First-principles data

Compound  Space group  Method  Remark  ΔH_f [eV per atom]  measured
LaAg2Au2  Immm  optB86b-vdW  -  -0.43  -
TiAgSn  F-43m  OFR2  not the ground state  0.05  -
Sn2Ge4SeTe5  P3m1  DFT (r2SCAN)  -  -0.12  -
Ti3Mo3AgCu  R3  DFT (r2SCAN)  -  0.07  -
chalcopyrite ZnSiAs2  I-42d  DFT (PBEsol)  -  -0.17  formation enthalpy -92.9 kJ/mol
RhCdIn  Imma  MACE-MPA-0 (machine-learned potential)  -  -0.29  -
KBiTe2  R-3m  DFT (r2SCAN)  -  -0.73  -
HfZrVN2  R3m  MS0  -  -1.30  -
Sb4Se4BrCl3  P3m1  r²SCAN+D3(BJ)  -  -0.59  -
Mg2CdZnSe2S2  C2  r²SCAN+D3(BJ)-ATM  -  -1.22  -
Mg3CdTe4  P-43m  rSCAN  -  -0.93  -
Cd5HgSe6  P31m  r²SCAN+D3(BJ)-ATM  -  -0.66  -
Ta2HfB6  P6/mmm  SevenNet-0 (machine-learned potential)  -  -0.83  -
Al2CTe  I-42d  MACE-MPA-0 (machine-learned potential)  -  -0.16  -
TaIrRhNi  Pmmm  DFT (r2SCAN)  -  -0.56  -
Ag2SrSnCl6  R3  r²SCAN+SOC  -  -1.41  -
Sc3LiAl2  P4/mmm  DFT (LDA)  -  -0.30  -
Mg3CdO4  P-43m  WC  -  -2.27  -
Ba2Ca2SiGeSe8  Pm  DFT (r2SCAN)  -  -1.56  -
LiSnP  P63mc  revTPSS  doubtful: it includes the strain energy of another functional's geometry  -0.17  -
TiNb3Ru  R3m  rev-vdW-DF2  -  -0.19  -
CuNi2InSb  P3m1  hybrid DFT (HSE06)  doubtful: it includes the strain energy of another functional's geometry  -0.20  -
Mg2Hf4CN  P-3m1  mBEEF  -  -0.72  -
CrPd2Zn  Fmmm  hybrid DFT (HSE06)  -  -0.50  -
AuAsSe  Cm  r²SCAN+D3(BJ)  -  0.02  -
PdSn  Pnma  rMS-RPBEl  -  -0.59  -
TiAgInSn  Pmmm  hybrid DFT (HSE06)  doubtful: it includes the strain energy of another functional's geometry  -0.10  -
LaY3PSbBi2  Pm  optB88-vdW  doubtful: it includes the strain energy of another functional's geometry  -1.20  -
Ba4Sr6PdPt  C2/m  PET-OMAD-S (machine-learned potential)  -  -0.26  -
ReGa  P213  hybrid DFT (HSE06)  doubtful: it includes the strain energy of another functional's geometry  0.15  -
Zn3PdCu4  Im-3m  SOGGA  -  -0.15  -
Al3P2Sb  Cm  PET-OMAD-S (machine-learned potential)  -  -0.36  -